Simulation summary

crystal & symmetry & theory & result \\
\hline
PtBaSb & P-6m2 & the Boltzmann equation for a metal (on r2SCAN's electron-phonon coupling, with PBEsol's spin-orbit correction) & r2SCAN electron mean free path at 300 K, including any spin-orbit correction 4.2 nm; ρ$_{ph}$(300 K) from r2SCAN with any SOC correction 43.98 μΩ cm; line resistivity at 8 nm linewidth and 300 K (square cross-section, r2SCAN with any spin-orbit coupling correction) 41.1 μΩ cm; Drude relaxation time at 300 K (r2SCAN, with any spin-orbit correction) 6.1 fs; maximum-to-minimum directional resistivity ratio 11.99; ρ$_{ph}$(300 K) along the most conductive axis 30.54 μΩ cm \\
PtLi & P-6m2 & the Boltzmann equation for a metal (on r2SCAN's electron-phonon coupling, with PBEsol's spin-orbit correction) & r2SCAN electron mean free path at 300 K, including any spin-orbit correction 22.6 nm; phonon-limited electrical resistivity at 300 K 5.38 μΩ cm; line resistivity at 8 nm linewidth and 300 K (square cross-section, r2SCAN with any spin-orbit coupling correction) 8.3 μΩ cm; Drude relaxation time at 300 K (r2SCAN, with any spin-orbit correction) 22.1 fs; resistivity anisotropy ρ$_{max}$/ρ$_{min}$ (r2SCAN, with any spin-orbit correction) 3.68; minimum over directions of the phonon-limited resistivity ρ at 300 K (r2SCAN, with SOC correction if any) 4.07 μΩ cm \\